Computed values

r2SCAN gives NaAg2LuF8 in I422 a me* along c of 29 m_0.